DFT-r2SCAN gives LiSiNO (Pmmn) (at the lattice parameters of LiTiNO) a mean NN distance of 1.958 Å and a mean distance between the silicon site and the 6 closest atoms of 1.965 Å.
DFT-PBEsol predicts that Ag3La2Si (Pmm2) (at the lattice parameters of La2Pt3Si) has a mean NN distance of 2.698 Å and an average distance from the Ag site to its first coordination shell of 2.523 Å.